According to mBEEF, S substituting for Te in V2Te (P4/nmm) (1 in 8) has a DOS within ~0.4 eV of EF of 0.799 states/eV per atom. At the DFT (r2SCAN) level, the (110) facet of ZrTa3Ga2 (No. 42) (4.5 Å film) shows a DOS within ~0.2 eV of EF of 0.719 states/eV per atom. At the hybrid DFT (HSE06) level, arsenic-site tellurium (next to 1 Al and 3 Ga) in Ga2Al4N3As3 (No. 156) (1 in 9) (remark: doubtful: it includes the strain energy of another functional's geometry) shows an energy of substitution of 1.52 eV. According to DFT (r2SCAN), the (100) surface of TaMo2B2 (P4/mbm) (9.1 Å film) has an E_vac − EF of 4.51 eV. According to DFT (r2SCAN), magnesium-site cadmium in MgRh6SiAs3 (No. 187) (25% Cd) has a unit-cell edge length a of 7.231 Å, a c-axis length of 3.610 Å, a ⟨dNN⟩ (dopant site, 12-fold coordination) of 3.022 Å and a relative change in mean atomic volume of 0.230 %. At the hybrid DFT (HSE06) level, the (100) facet of Sc2Ti2Sn2O (No. 139) (4.1 Å film) shows an E_vac − EF of 3.45 eV. According to r2SCAN+D4, indium-site mercury in InGaZnO4 (No. 160) (1 in 4) (remark: doubtful: it includes the strain energy of another functional's geometry) has an energy of substitution of 5.10 eV. According to hybrid DFT (HSE06), sulfur-site bromine (site 3 of 5) in MgZn7S5Se3 (No. 8) (1 in 10) (remark: doubtful: it includes the strain energy of another functional's geometry) has an energy of substitution of 2.18 eV. At the DFT-PBEsol level, the (010) facet of La6NO5 (No. 12) (10.9 Å film) shows an E_surf of 1.32 J/m2. At the DFT (r2SCAN) level, neutral antimony on the manganese site in LiMnSb (No. 129) (24-atom cell) shows a computed occupied-unoccupied gap of 0.000 eV. According to BEEF-vdW, tin-site indium in MgRhCuSn (No. 216) (12.5% In) has a DOS within ~0.4 eV of EF of 0.415 states/eV per atom. According to DFT-PBEsol, the (100) facet of ZrNi2Al5 (No. 139) (8.0 Å film) has an E_vac − EF of 4.44 eV. According to DFT (r2SCAN), C substituting for As in Sr2CaNAs (Imma) (1 in 6) (remark: doubtful) has a largest atomic spin magnetic moment of 0.738 μB. At the r2SCAN+D3(BJ) level, stannite Ag2CdGeSe4 (remark: doubtful: it includes the strain energy of another functional's geometry) shows an E_form of -0.34 eV per atom. According to DFT-PBEsol, the (110) surface of Y2HfN3 (I4/mmm) (9.5 Å film) has a DOS within ~0.2 eV of EF of 0.190 states/eV per atom. At the DFT (r2SCAN) level, sulfur-site chlorine in a sheet of MoSSe (1 in 12) (remark: doubtful) shows an E_vac − EF of 4.47 eV. At the DFT (r2SCAN) level, neutral zinc on the yttrium site (next to 4 Cu, 3 Ga and 1 Zn) in Y4Cu2ZnGa (No. 166) (32-atom cell) shows a DOS within ~0.4 eV of EF of 0.653 states/eV per atom. At the DFT-PBEsol level, CaHgO2 (No. 166) shows an atomic volume of 17.0 Å3/atom. At the DSH level, a neutral antimony self-interstitial in Cs2SbSnH (No. 2) (30-atom cell) shows a computed occupied-unoccupied gap of 0.780 eV, a cell spin magnetic moment of 1 μB and a largest atomic spin magnetic moment of 0.205 μB. According to WC, gold-site indium in TiAu4 (No. 12) (1 in 24) (remark: doubtful: the average over energy may be far from the value at the Fermi level itself, and can even change the other way) has a DOS within ~0.4 eV of EF of 0.789 states/eV per atom. At the r2SCAN+D3(BJ) level, the (10-10) facet of YZrP2 (No. 166) (5.5 Å film) shows an E_surf of 2.24 J/m2. According to hybrid DFT (HSE06), the (110) facet of La5As4Bi (No. 139) (12.4 Å film) (remark: doubtful: it includes the strain energy of another functional's geometry) has an E_surf of 0.53 J/m2. According to vdW-DF-cx, MgAu2Ga (No. 194) has a DOS within ~0.2 eV of EF of 0.216 states/eV per atom. At the DFT (r2SCAN) level, a neutral vacancy on the calcium sublattice in Ca2AuGa (No. 123) (32-atom cell) shows a DOS within ~0.4 eV of EF of 0.517 states/eV per atom. At the N12 level, neutral copper on the tantalum site in TaRhCu4 (No. 216) (24-atom cell) shows a DOS within ~0.4 eV of EF of 0.499 states/eV per atom. At the DFT-PBEsol level, neutral scandium on the lanthanum site in LaScGa2 (No. 225) (32-atom cell, from the pure elements) shows an E_f of 0.11 eV. According to DFT (r2SCAN), the (110) facet of CaAuAgIn (No. 216) (9.8 Å film) has an E_surf of 0.70 J/m2. According to DFT (r2SCAN), MgVGe (No. 129) has a DOS within ~0.4 eV of EF of 0.527 states/eV per atom. At the r2SCAN+rVV10 level, the (11-20) facet of KIrF6 (No. 166) (15.2 Å film) shows a magnetic moment of 0.25 μ_B/atom. According to PET-OMAD-S (machine-learned potential), neutral titanium on the tungsten site in TiTaWMo (No. 216) (32-atom cell, from the pure elements) has an E_f of -0.05 eV. At the rVV10 level, MgBrAt (No. 12) shows a lowest Γ-point phonon frequency excluding acoustic modes (imaginary reported as negative) of 43.53 cm-1. According to HSEsol, bismuth-site niobium (next to 3 S) in Bi3Te2S (No. 164) (1 in 18) has a computed occupied-unoccupied gap of 0.089 eV, a cell spin magnetic moment of 2 μB and a largest atomic spin magnetic moment of 0.983 μB.